First-principles data

Formula; Symmetry; Functional; Mean imaginary part of the interband dielectric function from 800 to 2500 nm
orthorhombic Ba3Pt2Sb3; No. 63; r²SCAN+rVV10; 13
Sc6P5Se; C2/m; DFT-r2SCAN; 3.1